First-principles data

formula, symmetry, case, method, computed band gap [eV]
ordered Mg0.5Zn0.5HfN2, C2, -, r²SCANh, 3.45
Ga2NiV, P4/mmm, "(110) face, 3.8 Å thick", r²SCAN, 0.00
ordered GeS0.4Se0.4Te0.2, Cm, "(010) face, 5.9 Å thick", SG4, 0.50
O3-MoLiO2, -, "(10-10) face, 6.4 Å thick", r²SCAN, 0.00